Q: What does ωB97X-D3(BJ) give for the ligand redistribution RhCl3(g) + SiH2I2(g) → RhCl2I(g) + SiH2ClI(g)?
A: The Rh-I distance (new bond in the first product) is 2.46 Å, the Rh-I Mayer bond order (new bond in the first product) is 1.20, the Hirshfeld charge on the Rh in the first product is 0.39 e, the Si-Cl distance (new bond in the second product) is 2.04 Å, the Si-Cl Mayer bond order (new bond in the second product) is 1.18 and the Hirshfeld charge on the Si in the second product is 0.30 e.